Computed values

C12H10CoN6O6 (P21/c, no. 14) by r2SCAN+rVV10 -> Co 3d electron count per atom (filled states) 7.2, centroid of the occupied Co 3d PDOS (E_VBM = 0) -1.76 eV, C 2p electron count per atom (filled states) 2.3, centroid of the occupied C 2p PDOS (E_VBM = 0) -6.45 eV, O 2p electron count per atom (filled states) 4.8, centroid of the occupied O 2p PDOS (E_VBM = 0) -4.96 eV